Computed values

Compound & Symmetry & Case & Theory & Remark & Energy of formation [eV per atom] & measured \\
\hline
HfZrSe$_4$ & P2$_1$/m, monoclinic & - & PET-MAD-S 1.6+D3(BJ) (machine-learned potential) & - & -1.5 & - \\
Ta$_2$WS$_6$ & Cm, monoclinic & 2D slab, number of layers: 1 & optB88-vdW & doubtful: it includes the strain energy of another functional's geometry & -1.1 & - \\
ZrTiSi$_4$ & P2/c, monoclinic & - & DFT-PBEsol & - & -0.6 & - \\
W4TeS7 & - & sheet & DFT-PBE & doubtful: it includes the strain energy of another functional's geometry & -0.6 & - \\
AgSbTe2 & R-3m & - & PET-OMAD-S (machine-learned potential) & - & -0.1 & AgSbTe2 (Fm-3m): formation enthalpy = -44.5 kJ/mol (298 K, EMF) \\
WMoO$_6$ & Amm2, orthorhombic & - & DFT (LDA) & doubtful: it includes the strain energy of another functional's geometry & -2.3 & - \\
AlGaO$_3$ & R3c, rhombohedral & - & DFT (LDA) & - & -2.9 & - \\
Na2O & Fm-3m & - & DFT (LDA) & doubtful: it includes the strain energy of another functional's geometry & -1.4 & formation enthalpy = -414.6 kJ/mol (298 K) \\
Sn$_3$GeAsS$_2$Cl & Pm, monoclinic & - & PET-MAD-S 1.6 (machine-learned potential) & doubtful: it includes the strain energy of another functional's geometry & -0.4 & - \\
IrPd$_2$NiGe$_2$ & P4/nmm, tetragonal & - & DFT-PBE & doubtful: it includes the strain energy of another functional's geometry & -0.3 & - \\
InGaSeTe & R3m, rhombohedral & 2D slab, number of layers: 1 & PBEsol+D3(BJ) & doubtful: it includes the strain energy of another functional's geometry & -0.2 & - \\
Pt$_3$In$_5$Ga & I$\bar{4}$m2, tetragonal & - & AM05 & doubtful: it includes the strain energy of another functional's geometry & -0.4 & - \\
Ag$_2$In$_2$Se$_3$S & C2, monoclinic & - & SevenNet-0 (machine-learned potential) & - & -0.4 & - \\
SrCaHfZrO$_6$ & I$\bar{4}$, tetragonal & - & DFT-PBE & - & -3.3 & - \\
GeHf$_5$N$_8$ & Pm, monoclinic & - & SevenNet-l3i5 (machine-learned potential) & - & -1.3 & - \\
Ni$_2$GaSb & Pmn2$_1$, orthorhombic & - & PET-OMat-S (machine-learned potential) & - & -0.2 & - \\